DFT results

crystal & case & functional & remark & 10 eV total electron ionisation (EI) cross-section [Å²] & 12 eV total electron ionisation (EI) cross-section [Å²] & 15 eV total electron ionisation (EI) cross-section [Å²] & 20 eV total electron ionisation (EI) cross-section [Å²] & 30 eV total electron ionisation (EI) cross-section [Å²] & 50 eV total electron ionisation (EI) cross-section [Å²] \\
\hline
gaseous [LiBr]2 & name: lithium bromide dimer & binary-encounter-Bethe (BEB) theory on Hartree-Fock orbitals with an ωB97M-V threshold & not checked against measurements & 0.00583 & 1.01 & 3.59 & 6.79 & 10.1 & 11.9 \\